First-principles data

Formula, Symmetry, Theory, Shear elastic modulus [GPa], Modulus of elasticity [GPa]
lutetium cobalt tantalum oxide (Lu12CoTa3O28), P1, r2SCAN meta-GGA, 89, 225
D023-ZrGa3, -, r2SCAN meta-GGA, 77, 187